Crystal & Symmetry & Case & Method & Result \\
\hline
SnKRbI6 & I-4 & - & r2SCAN+rVV10 & net magnetic moment 0.00 μB per atom \\
CsReCl4 & C2/c & - & r2SCAN+rVV10 & energy above competing phases 266 meV/atom \\
AgCs2SbF6 & P4/nmm & no spin & r2SCAN+rVV10 & formation energy -2.47 eV per atom \\
GaTiZr & P4/nmm & - & DFT-r2SCAN & density 6.18 g/cm³; energy above competing phases -10 meV/atom; cohesive energy 4.94 eV/atom; states at Fermi level 0.66 per eV per atom \\
Zn2PtNi & Pnma & - & r2SCAN+rVV10 & volume 12.8 Å³ per atom \\
Na2FeSe2 & Ibam & - & r2SCAN+rVV10 & net magnetic moment 0.00 μB per atom \\
RuAgF6 & R-3 & - & r2SCAN+rVV10 & density 4.84 g/cm³; cohesive energy 3.75 eV/atom \\
W4LaCaSi4C2 & Cmmm & no spin & DFT-r2SCAN & density 9.02 g/cm³; cohesive energy 6.32 eV/atom; states at Fermi level 0.40 per eV per atom \\
PbCdBa2 & Fm-3m & - & r2SCAN+rVV10 & volume 37.7 Å³ per atom \\
Co8K14O23 & Cm & - & r2SCAN+U & theoretical least direct gap 0.31 eV \\
Sn4Pd3Co & Pm & - & DFT-r2SCAN & volume 18.9 Å³ per atom \\
WMnO5 & P-1 & - & r2SCAN+U & formation energy -1.98 eV per atom \\
Li3RhGe & R3m & - & r2SCAN+rVV10 & density 4.72 g/cm³; cohesive energy 3.36 eV/atom; states at Fermi level 0.333 per eV per atom \\
Ca6GaSiN2 & Fm-3m & - & DFT-r2SCAN & formation energy -0.75 eV per atom \\
Mo2Rb2OBr6 & I4/mmm & - & r2SCAN+U+rVV10 & volume 31.5 Å³ per atom \\
MgO5 & Pmm2 & - & DFT-r2SCAN & net magnetic moment 0.00 μB per atom \\
Pr4As3 & I-43d & - & DFT-r2SCAN & volume 26.9 Å³ per atom \\
VCs2I6 & I4/mmm & - & r2SCAN+rVV10 & density 4.92 g/cm³; energy above competing phases 32 meV/atom; cohesive energy 2.81 eV/atom \\
Bi2NiMnO6 & R-3 & - & r2SCAN+U & formation energy -1.47 eV per atom \\
SnBiNa3O5 & C2/m & - & DD-r2SCANH with spin-orbit coupling & theoretical band gap 4.48 eV \\
Be2LiNaN2 & I4/mcm & - & DFT-HSE06 & theoretical band gap 3.43 eV \\
CoLi2OSe & I4/mmm & - & DFT-r2SCAN & density 4.57 g/cm³; energy above competing phases 65 meV/atom; cohesive energy 3.96 eV/atom \\
TlAgCdSe2 & P3m1 & - & r2SCAN+rVV10 & volume 26.6 Å³ per atom \\
ScRh3B & I4mm & no spin & DFT-r2SCAN & formation energy -0.70 eV per atom \\
SrSnF6 & R-3 & - & DFT-r2SCAN & net magnetic moment 0.00 μB per atom \\
MoHgNa2F4 & I4/m & element: Mo & r2SCAN+U+V & mean U by linear response in r2SCAN 3.70 eV; mean V to the ligands by linear response in r2SCAN 0.85 eV \\
CdHgBaSb2 & Pnma & - & DFT-r2SCAN & net magnetic moment 0.00 μB per atom \\
NaBa2InO6 & C2 & - & DFT-r2SCAN & formation energy -1.87 eV per atom \\
Mn2Tl2O7 & Fd-3m & - & r2SCAN+U & volume 11.1 Å³ per atom \\
RuNi3Li2O8 & P1 & - & r2SCAN+U & largest atomic moment 1.56 μB; magnetisation 0.00 T; lead of parallel spins over the best other order -7.2 meV per magnetic atom \\
PdNa3H7 & R-3m & - & DFT-r2SCAN & net magnetic moment 0.00 μB per atom \\
FeMnF6 & P2_1/c & - & r2SCAN+U & largest atomic moment 4.05 μB; magnetisation 0.00 T; lead of parallel spins over the best other order -66.5 meV per magnetic atom \\